DFT results

## reaction cyclo[C(CH2CH3)CH2CH2CHCH]* → EtCpH* + H* on Ru(10-15), EtCpH: 1-ethylcyclopentadiene
harmonic transition-state theory on rev-vdW-DF2 results
remark: this method missed its lab check on barriers
log10 of the forward rate constant in s⁻¹ (200 °C): 12.3
log10 of the forward rate constant in s⁻¹ (300 °C): 12.5
log10 of the forward rate constant in s⁻¹ (400 °C): 12.6
log10 of the backward rate constant in s⁻¹ (300 °C, per site at unit coverages): 7.1

## BH₃* + Cl* → BH₂* + HCl* on Mo(321)
harmonic transition-state theory on rev-vdW-DF2 results
remark: this method missed its lab check on barriers; the barrier may be too low, as DFT didn't follow the whole path
log10 of the forward rate constant in s⁻¹ (200 °C, per site at unit coverages): -16.4
log10 of the forward rate constant in s⁻¹ (300 °C, per site at unit coverages): -10.9
log10 of the forward rate constant in s⁻¹ (400 °C, per site at unit coverages): -7.0
log10 of the backward rate constant in s⁻¹ (300 °C, per site at unit coverages): 6.8

## dissociation of adsorbed HF into F* and H* on Rh(111) at a F precoverage of 13.9 nm⁻², 1.01 nm² cell
harmonic transition-state theory on RPBE//rev-vdW-DF2 results
remark: an adsorbed state may be short-lived; the reactant is unbound in this method, so this means little
log10 of the forward rate constant in s⁻¹ (200 °C): -11.9
log10 of the forward rate constant in s⁻¹ (300 °C): -7.7
log10 of the forward rate constant in s⁻¹ (400 °C): -4.7